First-principles data

r²SCAN+U shifted to the HSE06 gap run on trigonal NiRuSbO6 (P-31c, #163) finished: no(589 nm) = 2.92, c-axis refractive index at 589 nm = 2.62
r²SCAN+rVV10 run on orthorhombic Au2GeS3 (Cmc21, #36) finished: closest Ge–S contact distance = 2.22 angstrom, closest Au–S contact distance = 2.32 angstrom
r2SCAN meta-GGA run on tetragonal ordered BaMg2In0.5Ga1.5 (P-4m2, #115) finished: interband part of Im ε(ω) at a photon energy of 3 eV = 14, interband part of Im ε(ω) at a photon energy of 5 eV = 3.6
r2SCAN meta-GGA run on monoclinic Hf2TiPd4As4 (Pm, #6) finished: EFG Vzz (Ti) = -1.29 ×10²¹ V/m², (Vxx − Vyy)/Vzz at the Ti site = 0.48, Ti quadrupolar coupling constant CQ (absolute value) = 7.71 MHz, highest NQR transition frequency for Ti = 1.61 MHz
r²SCAN+rVV10 run on tetragonal Ba2GeBi5 (I4mm, #107) finished: density of electronic states at εF = 0.65 per eV per atom
r2SCAN meta-GGA run on tetragonal HfNi6Al (P4/mmm, #123) finished: Hf 5d partial density of states at the Fermi level per eV per Hf atom = 0.11, Ni 3d partial density of states at the Fermi level per eV per Ni atom = 0.62, Al 3p partial density of states at the Fermi level per eV per Al atom = 0.073
r2SCAN meta-GGA run on B2 LuAu finished: interband part of Im ε(ω) at a photon energy of 3 eV = 6.7, interband part of Im ε(ω) at a photon energy of 5 eV = 6.1
r2SCAN meta-GGA run on orthorhombic Mg6AlBi (Amm2, #38) finished: lightness (L*) = 93, CIELAB a* = 0.00, CIELAB b* = 0.00, C* (CIELAB color) = 1
r²SCAN+rVV10 run on BaRh2F12 (P-1) finished: electron effective mass m* = 21.00 m0
r2SCAN meta-GGA run on monoclinic FeIrTe4 (P21/c, #14) finished: μ_0M_s = 0.24 T, spin polarisation at the Fermi level = 34 %
r2SCAN meta-GGA run on hexagonal Ba5Ga5Si (P-6m2, #187) finished: interband part of Im ε(ω) at a photon energy of 0.5 eV = 8.4, interband part of Im ε(ω) at a photon energy of 0.75 eV = 16, interband part of Im ε(ω) at a photon energy of 1 eV = 20, interband part of Im ε(ω) at a photon energy of 1.25 eV = 28, interband part of Im ε(ω) at a photon energy of 1.5 eV = 20, interband part of Im ε(ω) at a photon energy of 2 eV = 20
r²SCAN+U+rVV10 run on monoclinic CoO2 (cobalt(IV) oxide) (C2/m, #12) finished: bulk modulus K = 80 GPa
r2SCAN meta-GGA run on hexagonal Hf3RhPd2Ga3 (P-6, #174) finished: interband part of Im ε(ω) at a photon energy of 0.5 eV = 8.7, interband part of Im ε(ω) at a photon energy of 0.75 eV = 9.0, interband part of Im ε(ω) at a photon energy of 1 eV = 22, interband part of Im ε(ω) at a photon energy of 1.25 eV = 30, interband part of Im ε(ω) at a photon energy of 1.5 eV = 26, interband part of Im ε(ω) at a photon energy of 2 eV = 26
r²SCAN+rVV10 run on monoclinic ordered TeBr0.5Cl0.5 (C2/m, #12) finished: electron effective mass m* = 0.34 m0
r²SCAN+U run on orthorhombic MgMnGeO4 (Imma, #74) finished: valence-band separation Ev1 − Ev2 within the VBM spin channel = 0.00 eV
r²SCAN+rVV10 run on monoclinic Hf2SbTe2 (P21/m, #11) finished: D(EF) with spin-orbit interaction = 0.50 per eV per atom
r2SCAN meta-GGA run on Y2Al3Si2 (C2/m) finished: interband part of Im ε(ω) at a photon energy of 0.5 eV = 34, interband part of Im ε(ω) at a photon energy of 0.75 eV = 34, interband part of Im ε(ω) at a photon energy of 1 eV = 33, interband part of Im ε(ω) at a photon energy of 1.25 eV = 31, interband part of Im ε(ω) at a photon energy of 1.5 eV = 29, interband part of Im ε(ω) at a photon energy of 2 eV = 28
r2SCAN meta-GGA run on hexagonal Nb4AuGeC2 (P-6m2, #187) finished: D(EF) with spin-orbit interaction = 0.56 per eV per atom
r²SCAN+U run on tetragonal ZnCrSi4O10 (P4/ncc, #130) finished: formation energy = -2.75 eV atom⁻¹
r2SCAN meta-GGA run on hexagonal Y3CoGa3Ge2 (P-62m, #189) finished: Ga 4p orbital occupancy per atom = 2.2, gallium 4p band centre (filled states only, Fermi level at zero) = -3.62 eV, Ge 4s orbital occupancy per atom = 1.3, germanium 4s band centre (filled states only, Fermi level at zero) = -9.06 eV, Ge 4p orbital occupancy per atom = 3.0, germanium 4p band centre (filled states only, Fermi level at zero) = -2.97 eV
r2SCAN meta-GGA run on half-Heusler LiGaSi finished: electron effective mass m* = 0.30 m0
r²SCAN+U+rVV10 shifted to the HSE06 gap run on monoclinic NiC4O4·4H2O (C2/c, #15) finished: absorption threshold for vertical transitions at α = 1 μm⁻¹ = 4.33 eV, calculated excess of the optical onset over the energy gap = 0.85 eV, absorption threshold for vertical transitions at α = 10 μm⁻¹ = 4.42 eV, optical absorption coefficient for vertical transitions at a wavelength of 589 nm = 0.00 per μm, ideal solar cell efficiency η (thickness L = 0.5 μm, direct absorption) = 0.5 %
r2SCAN meta-GGA run on orthorhombic Sr2Ir5B4 (Fmmm, #69) finished: formation energy = -0.65 eV atom⁻¹
r2SCAN meta-GGA run on rhombohedral Sc4Pd2ZnIn (R-3m, #166) finished: atomic volume = 19.1 Å3/atom